Simulation summary

We ran r2SCAN on Ca₂MgGa₆ [P3̄m1, #164] and found that its orbital-resolved DOS at EF for Ca 3d (eV⁻¹ per Ca atom) is 0.32, its orbital-resolved DOS at EF for Ga 4s (eV⁻¹ per Ga atom) is 0.047 and its orbital-resolved DOS at EF for Ga 4p (eV⁻¹ per Ga atom) is 0.30.
We ran r2SCAN on NiIrZnIn [F4̄3m, #216] and found that its orbital-resolved DOS at EF for Ni 3d (eV⁻¹ per Ni atom) is 0.63, its orbital-resolved DOS at EF for Ir 5d (eV⁻¹ per Ir atom) is 0.49, its orbital-resolved DOS at EF for Zn 3d (eV⁻¹ per Zn atom) is 0.010, its orbital-resolved DOS at EF for In 5s (eV⁻¹ per In atom) is 0.038 and its orbital-resolved DOS at EF for In 5p (eV⁻¹ per In atom) is 0.26.
We ran r2SCAN on Ta₅Mn₄P₄ [I4/m, #87] and found that its orbital-resolved DOS at EF for Ta 5d (eV⁻¹ per Ta atom) is 0.51, its orbital-resolved DOS at EF for Mn 3d (eV⁻¹ per Mn atom) is 0.77 and its orbital-resolved DOS at EF for P 3p (eV⁻¹ per P atom) is 0.074.
When Hf₇As₂P₂ [Imm2, #44] is calculated with r2SCAN, the orbital-resolved DOS at EF for Hf 5d (eV⁻¹ per Hf atom) is 0.70, the orbital-resolved DOS at EF for As 4s (eV⁻¹ per As atom) is 0.009, the orbital-resolved DOS at EF for As 4p (eV⁻¹ per As atom) is 0.099 and the orbital-resolved DOS at EF for P 3p (eV⁻¹ per P atom) is 0.082.
When LiZn₃F₈ [Cm, #8] is calculated with r2SCAN, the orbital-resolved DOS at EF for Zn 3d (eV⁻¹ per Zn atom) is 0.35 and the orbital-resolved DOS at EF for F 2p (eV⁻¹ per F atom) is 0.25.
We ran r2SCAN on Ti₆Ni₅Rh [C2/m, #12] and found that its orbital-resolved DOS at EF for Ti 3d (eV⁻¹ per Ti atom) is 1.21, its orbital-resolved DOS at EF for Ni 3d (eV⁻¹ per Ni atom) is 0.56 and its orbital-resolved DOS at EF for Rh 4d (eV⁻¹ per Rh atom) is 0.27.
When YMgPt₂ [P4/mmm, #123] is calculated with r2SCAN, the orbital-resolved DOS at EF for Y 4d (eV⁻¹ per Y atom) is 0.34 and the orbital-resolved DOS at EF for Pt 5d (eV⁻¹ per Pt atom) is 0.21.
When Gd₃Co [Pnma, #62] is calculated with r2SCAN, the orbital-resolved DOS at EF for Gd 5d (eV⁻¹ per Gd atom) is 0.63, the orbital-resolved DOS at EF for Gd 4f (eV⁻¹ per Gd atom) is 0.022 and the orbital-resolved DOS at EF for Co 3d (eV⁻¹ per Co atom) is 0.46.
We ran r2SCAN on ScHfAl [I4mm] and found that its orbital-resolved DOS at EF for Sc 3d (eV⁻¹ per Sc atom) is 0.83, its orbital-resolved DOS at EF for Hf 5d (eV⁻¹ per Hf atom) is 0.80 and its orbital-resolved DOS at EF for Al 3p (eV⁻¹ per Al atom) is 0.30.
When Ta₂WTe₆ [C2/m, #12] is calculated with r2SCAN+rVV10, the orbital-resolved DOS at EF for Ta 5d (eV⁻¹ per Ta atom) is 0.30, the orbital-resolved DOS at EF for W 5d (eV⁻¹ per W atom) is 0.43, the orbital-resolved DOS at EF for Te 5s (eV⁻¹ per Te atom) is 0.007 and the orbital-resolved DOS at EF for Te 5p (eV⁻¹ per Te atom) is 0.18.
We ran r2SCAN on LaNiZn [C2/m, #12] and found that its orbital-resolved DOS at EF for La 5d (eV⁻¹ per La atom) is 0.82, its orbital-resolved DOS at EF for La 4f (eV⁻¹ per La atom) is 0.11, its orbital-resolved DOS at EF for Ni 3d (eV⁻¹ per Ni atom) is 0.37 and its orbital-resolved DOS at EF for Zn 3d (eV⁻¹ per Zn atom) is 0.008.
When BaAgSn₃ [I4mm, #107] is calculated with r2SCAN, the orbital-resolved DOS at EF for Ba 5d (eV⁻¹ per Ba atom) is 0.16, the orbital-resolved DOS at EF for Ag 4d (eV⁻¹ per Ag atom) is 0.037, the orbital-resolved DOS at EF for Sn 5s (eV⁻¹ per Sn atom) is 0.045 and the orbital-resolved DOS at EF for Sn 5p (eV⁻¹ per Sn atom) is 0.27.